r2SCAN with HSE06 band edges predicts that a B_Al center in luzonite Ga0.75Al0.25As in P-43m, no. 215 (ordered alloy) has an only stable charge of 0.00 e. HSE06 (relaxed in HSE06) predicts that F on O's site in amorphous Ga-Zn oxide (Ga:Zn = 1:2) (at an O site originally bonded to Ga at 1.89 Å, Ga at 1.95 Å, Zn at 2.09 Å, Zn at 2.15 Å) (remark: a learned potential made the glass; not checked against measurements; one site in one model; may include the glass's own relaxation) has a transition level below conduction band (+1/-1) of -0.13 eV. DD-RSH-CAM gives a H_Te center in BiSbTe3 in P2/m, no. 10 (ordered alloy, 2n site, 1 Sb + 2 Bi nearest neighbours at a mean 3.04 Å) (remark: this charge state isn't settled) a distance from the H atom to its nearest neighbour, Sb (charge +1) of 1.76 Å, a displacement of the H atom from the lattice site (charge +1) of 1.23 Å, a distance from the H atom to its nearest neighbour, Sb (charge -1) of 1.75 Å and a displacement of the H atom from the lattice site (charge -1) of 1.28 Å. RPBE on r2SCAN geometries gives vacancy-assisted Fe migration in wolfram in Pm-3n, no. 223 (W-site substitutional–vacancy pair, vacancy also on the W site) (remark: not checked against measurements) a migration barrier (in all three dimensions) of 2.79 eV, a top of the highest hop in which the guest moves (above the lowest guest-vacancy pair) of 2.27 eV and a solute-vacancy binding energy (positive if they attract) of 0.05 eV. PBEsol ΔSCF on r2SCAN geometries predicts that an O atom (bonded to 1 W at 2.03 Å and 2 Zr at 2.12 to 2.15 Å; 3.1 Å from the defect's centre; 2.2 Å into the orthorhombic Hf0.5Zr0.5O2 from the electrode's outer plane that the polarization points towards) at N on O's site (in the electrode's outer plane that the polarization points towards) in a stack of orthorhombic Hf0.5Zr0.5O2 between W(001) electrodes with 6.0 more O per nm² (remark: atoms' shifts narrowly missed their lab check; one small model of the interface; the stack has a lower, rebuilt form; includes a wider rearrangement of the stack; atoms move off their sites) has a core-level O 1s binding-energy shift (relative to the same atom without the defect) of 0.60 eV, an initial-state part of the O 1s shift (relative to the same atom without the defect) of 0.65 eV and a final-state (screening) part of the O 1s shift (relative to the same atom without the defect) of -0.05 eV. ωB97M-V//ωB97X-D3(BJ) gives the gas-phase dissociative electron attachment e⁻ + TeCl(NHtBu) → TeCl + NHtBu⁻ (remark: not checked against measurements) a thermochemical threshold energy at 0 K of 1.48 eV. hybrid DFT (HSE06) predicts that the Be_C–Si_C complex in diamond (carbon) (charge -1, spin 1/2, about C3v symmetry, nucleus: C with 4 C at 1.52 to 1.55 Å, 2.66 Å from the atom with the most spin, mean of 3 alike) has a principal ¹³C hyperfine value (smallest in size) of 8.03 MHz, a principal ¹³C hyperfine value (middle in size) of 8.12 MHz, a principal ¹³C hyperfine value (largest in size) of 13.4 MHz and a core-polarization part of the isotropic ¹³C hyperfine coupling of -1.56 MHz. transition-state theory on PBEsol predicts that one Al adatom at the triangular-microfaceted B step of the Rh(111) surface (remark: the same calculation in r2SCAN+rVV10 missed its lab check on barriers) has a rate per path of hopping on the terrace (25 °C) of 2.3e+09 s⁻¹, a rate per path of hopping on the terrace (100 °C) of 1e+10 s⁻¹, a rate per path of hopping on the terrace (250 °C) of 5.7e+10 s⁻¹ and a rate per path of hopping on the terrace (400 °C) of 1.5e+11 s⁻¹. DFT (r2SCAN) predicts that an O atom (bonded to 1 In, 1 Ga and 1 Zn; 2.75 Å from the defect) at interstitial H (charge +1; as a hydroxyl; nearest metals Zn at 2.4 Å, Zn at 2.4 Å, Zn at 2.7 Å, In at 2.8 Å and Ga at 2.9 Å) in a-InGaZnO4 (low density, 5.24 g/cc) (remark: such values missed their lab check; a learned potential made the glass; includes a lasting rearrangement of the glass) has a quadrupole coupling C_Q of ¹⁷O of 5.13 MHz and a field-gradient asymmetry η of 0.52. r2SCAN+rVV10//rev-vdW-DF2 gives the reaction Ni(iPr-amd)2* → Ni(iPr-amd)* + iPr-amd* on Al-terminated NiAl(100) (iPr-amd: N,N'-diisopropylacetamidinate) (remark: this method puts whole depositions too far uphill; an adsorbed state has a lower form, perhaps behind a barrier) a reaction energy (each species adsorbed separately) of -6.16 eV. r2SCAN molecular dynamics gives the recoil ejection of Al from the surface of bare AlN(10-10) (kick 25° from the outward normal at a random open azimuth to the Al atom, which has 3 Al-N bonds to the surface and lies 0.21 Å below the highest atom, 0.93 nm² cell at 0 K, one trajectory after a recoil of 15.51 eV) a force pulling the Al back (at 6.11 fs) of 4.04 eV/Å, a force pulling the Al back (at 11.86 fs) of 4.21 eV/Å, a force pulling the Al back (at 18.24 fs) of 4.40 eV/Å, a force pulling the Al back (at 25.38 fs) of 2.43 eV/Å, a force pulling the Al back (at 34.5 fs) of 2.23 eV/Å and a force pulling the Al back (at 43.03 fs) of 2.05 eV/Å. r2SCAN+rVV10 gives the band of the bend of CH bonded to two C and Ir (mixed with the C-C stretch of CH bonded to two C and Ir; the highest in wavenumber of 6 such; one mode per cell) at the reacting site after the step RuCp2 → Ru(C5H5)* + C5H5* on Ir(111) surface with a (2×2) overlayer of O in fcc hollows at 0.25 ML coverage (computational cell 1.0 nm² in area) (remark: such values missed their lab check in r2SCAN+rVV10; the product may have lower forms) a harmonic wavenumber of 1371 cm-1. HSE06 on r2SCAN geometries predicts that an O atom (bonded to 3 Ga; 2.68 Å from the defect) at an O vacancy holding two H (charge 0; as two H on metals; the missing O was bonded to 3 Ga; nearest metals Ga at 1.8 Å, Ga at 1.9 Å, Ga at 2.0 Å, Ga at 2.8 Å and Ga at 3.2 Å) in a-Ga2O3 (remark: such values missed their lab check; a learned potential made the glass) has a quadrupole coupling C_Q of ¹⁷O of 4.73 MHz. HSE06 on r2SCAN geometries predicts that an O atom (bonded to 1 In and 2 Ga at 1.85 to 2.32 Å) in amorphous 1:3:2 indium-gallium-zinc oxide (defect-free quenched configuration #6) (remark: such values missed their lab check; a learned potential made the glass) has a quadrupole coupling C_Q of ¹⁷O of 5.95 MHz. DFT-PBEsol gives the band of the C-H stretch of CH3 bonded to two Si (the highest in wavenumber of 3 such; one mode per cell) at the reacting site after the step SiMe3(NMe2) → SiMe3* + NMe2* on bare (0001) surface of β-Si3N4 (computational cell 1.5 nm² in area) (remark: not checked against measurements; the product may have lower forms; rough, from few k-points) an infrared intensity (per cell, summed over both in-plane directions) of 1.9 km/mol. transition-state theory on ωB97M-V predicts that the gas-phase reaction MoOBr4 + NH3 → MoOBr3(NH2) + HBr (remark: not checked against measurements; the program warned about an electronic state; the barrier from the reactants' complex may be much higher) has a log10 of the rate per molecule in s⁻¹ under 100 Pa of the co-reactant (300 °C) of -2.7 and a log10 of the rate per molecule in s⁻¹ under 100 Pa of the co-reactant (400 °C) of -2.0.